Computed values

When La2MnGa10 [I4/mmm] (double counting: fixed, bands: pbesol, kelvin: 600) is calculated with PBEsol+DMFT at 600 K with a fixed double counting, paramagnetic, the PM-state E_gap (DMFT) is 0.0 eV, the largest persistent on-site moment along one axis in the paramagnetic DMFT solution is 2.47 μB and the largest unscreened (instantaneous) local moment along one axis within DMFT is 2.82 μB.
When Bi₂SnO₆ [P312, no. 149] (compare: mixture) is calculated with RPBE against the same mixture relaxed again, the RPBE formation energy with respect to the mixture of competing phases is 46 meV atom⁻¹.
We ran r2SCAN+rVV10 on Pd₃Hg₅Te [P-4m2, no. 115] and found that its atomic volume is 22.2 Å³ per atom.
We ran r2SCAN on Cr3Fe3Ge2C [Amm2] and found that its magnetic moment per atom is 0.00 Bohr magnetons per atom.
We ran r2SCAN+rVV10 on BeRh₂SiS₆ [P2₁/c, no. 14] (spin-restricted) and found that its ΔEf is -0.67 eV atom⁻¹.
We ran r2SCAN+U on zinc-blende CoO [F-43m, no. 216] and found that its largest atom-resolved magnetic moment is 2.44 μB, its net magnetization is 0.00 T and its energy of the lowest non-ferromagnetic order relative to the ferromagnetic state is -90 meV per magnetic atom. Experimentally, CoO (NaCl type, Fm-3m) has an ordered moment of 3.8 μB (for Co, extrapolated to 0 K).
When LaYNi₂Te₅ [P2/m, no. 10] is calculated with r2SCAN+rVV10, the largest atom-resolved magnetic moment is 0.69 μB, the net magnetization is 0.01 T and the magnitude of the spin polarization at the Fermi level is 5 %.
We ran PBEsol on Fe₂VGe [Fm-3m, no. 225] and found that its G is 97 GPa and its tensile modulus is 256 GPa.
When NaGd4H3Br8 [Pm] is calculated with r2SCAN, the G is 15 GPa and the tensile modulus is 36 GPa.
We ran HSE06 on CeY2H6 [I4/mmm] and found that its theoretical Eg is 0.00 eV.
When delafossite CuFeO₂ [R-3m, no. 166] is calculated with r2SCAN+U, the mass per unit volume is 5.50 g/cm3. In the lab, it shows a density of 5.41 g/cm³ (delafossite, natural mineral).
When SrCuAsF7 [P-1] is calculated with r2SCAN, the atomic volume is 20.1 Å³ per atom.
When the BaBi₂O₆(0001) surface [P-31m, no. 162] is calculated with r2SCAN, the surface energy is 0.68 J/m2.
We ran r2SCAN on InGe₃N₃ [P2₁/m, no. 11] and found that its atomic volume is 15.7 Å³ per atom.
When the ScRe₂C₂(10-10) surface [P-3m1, no. 164] is calculated with r2SCAN, the E_vac − EF is 3.83 eV.
We ran r2SCAN+U on CoGaGeO₅ [P4/nmm, no. 129] and found that its atomic volume is 11.6 Å³ per atom.